First-principles data

At the revTPSS level, W3Ta [Cmmm, No. 65] shows a D(E) averaged from about 0.2 eV below to about 0.2 eV above EF of 0.371 states/eV per atom and a mean Fermi speed of 7.485 10⁵ m/s.
According to DFT (PBE), an isolated sheet of Ga3Au3Se4Te2 has a D(E) averaged from about 0.2 eV below to about 0.2 eV above EF of 0.297 states/eV per atom.
According to r2SCAN meta-GGA, Zr2MoN3 [Immm] has a D(E) averaged from about 0.2 eV below to about 0.2 eV above EF of 0.393 states/eV per atom.
At the DFT (PBEsol) level, Pd [Fm-3m, No. 225] (-1% biaxial strain parallel to (110)) shows a D(E) averaged from about 0.2 eV below to about 0.2 eV above EF of 2.100 states/eV per atom, a mean Fermi speed of 3.010 10⁵ m/s, an energy relative to the unstrained structure of 2.207 meV atom⁻¹ and an average of the two in-plane principal stresses (tension taken as positive) of -2.607 GPa.
When VCrO4 (VCrO4 type, Cmcm) is measured, the ordered moment is 2.1 μB (for Cr, neutron diffraction). According to rSCAN, VCrO4 [Cmmm, No. 65] (initialized in the P2/m phase) has a D(E) averaged from about 0.2 eV below to about 0.2 eV above EF of 0.334 states/eV per atom, a spin polarisation of the electronic states near the Fermi level of 100 % and a maximum site-projected spin moment of 2.494 μB.
According to DFT (PBE), CrTaCN [Pmm2, No. 25] has a D(E) averaged from about 0.2 eV below to about 0.2 eV above EF of 0.200 states/eV per atom and a mean Fermi speed of 3.111 10⁵ m/s.
At the revPBE level, AlNi [P-6m2, No. 187] shows a D(E) averaged from about 0.2 eV below to about 0.2 eV above EF of 0.379 states/eV per atom and a mean Fermi speed of 6.190 10⁵ m/s.
At the DFT (PBE) level, WN [P63mc, No. 186] (+2.4% equibiaxial strain in (10-10), other strain components zero) shows a D(E) averaged from about 0.2 eV below to about 0.2 eV above EF of 0.694 states/eV per atom and a mean Fermi speed of 3.883 10⁵ m/s.
According to rev-vdW-DF2, WC [R3m, No. 160] has a D(E) averaged from about 0.2 eV below to about 0.2 eV above EF of 0.425 states/eV per atom and a mean Fermi speed of 4.461 10⁵ m/s.
According to DFT (PBEsol), face-centered cubic W has a D(E) averaged from about 0.2 eV below to about 0.2 eV above EF of 1.265 states/eV per atom and a mean Fermi speed of 4.869 10⁵ m/s.
At the PW91 level, ZrHfN2 [P4/mmm, No. 123] (+0.8% biaxial strain parallel to (001)) shows a D(E) averaged from about 0.2 eV below to about 0.2 eV above EF of 0.325 states/eV per atom, a mean Fermi speed of 9.693 10⁵ m/s, an energy relative to the unstrained structure of 2.569 meV atom⁻¹ and an average of the two in-plane principal stresses (tension taken as positive) of 4.502 GPa.
At the SCAN level, SnGe2Si5 [P3m1] (at 2 GPa) shows a D(E) averaged from about 0.2 eV below to about 0.2 eV above EF of 0.105 states/eV per atom.
At the DFT (PBE) level, LuYTi2O6 [P4/mmm] shows a D(E) averaged from about 0.2 eV below to about 0.2 eV above EF of 0.393 states/eV per atom.
At the optB88-vdW level, PtTaS4 [P2/m, No. 10] (0.5 GPa) shows a D(E) averaged from about 0.2 eV below to about 0.2 eV above EF of 0.570 states/eV per atom.
According to DFT (PBEsol), Pt2SnSi [Pmn21] (+1% biaxial strain in the (001) plane) has a D(E) averaged from about 0.2 eV below to about 0.2 eV above EF of 0.293 states/eV per atom and an average of the two in-plane principal stresses (tension taken as positive) of 2.076 GPa.
At the PBE+D3 level, AlInPSb [P3m1, No. 156] shows a D(E) averaged from about 0.2 eV below to about 0.2 eV above EF of 0.086 states/eV per atom.